NbScO$_4$ (space group C2/c), constrained to the LuNbO$_4$ lattice / r2SCAN (remark: without LO-TO splitting) / top zone-centre optical mode 777 1/cm
delta-Al3Ni2 (space group P-3m1), -1% uniaxial strain along [11-20] / MEAM (force field) (remark: without LO-TO splitting) / top zone-centre optical mode 430 1/cm
CaPdCuP2 (space group I-4m2) / PET-OMat-S (machine-learned potential) (remark: without LO-TO splitting) / top zone-centre optical mode 411 1/cm
BiPbAu (space group F$\bar{4}$3m), constrained to the AuSnBi lattice / PBEsol (remark: without LO-TO splitting) / top zone-centre optical mode 98 1/cm
La$_3$Se$_2$SF$_3$ (space group R32), constrained to the Y$_3$Se$_2$SF$_3$ lattice / r2SCAN (remark: without LO-TO splitting) / top zone-centre optical mode 455 1/cm
LaFBr$_2$ (space group P6$_3$/mmc), +1.5% axial strain in the [11$\bar{2}$0] direction / BEEF-vdW (remark: without LO-TO splitting) / top zone-centre optical mode 280 1/cm
PbNiFe$_2$ (space group F$\bar{4}$3m) / PET-OMat-S (machine-learned potential) (remark: without LO-TO splitting) / top zone-centre optical mode 205 1/cm
LiRbTeCl$_6$ (space group P312) / r2SCAN+D3(BJ) (remark: without LO-TO splitting) / top zone-centre optical mode 306 1/cm